DFT results

dissociation of adsorbed CH$_{3}$Br into adsorbed CH$_{3}$ and Br on Mo/N-terminated β-Mo$_{2}$N(001)
functional: rev-vdW-DF2
remark: a structure isn't fully relaxed
C-Br bond length in the transition state (breaking bond): 2.56 Å
absolute value of the transition-state imaginary frequency, frozen slab: 177 1/cm
transition-state net Bader charge of the adsorbate: -0.48 e
zero-point energy contribution to the forward activation barrier: -0.10 eV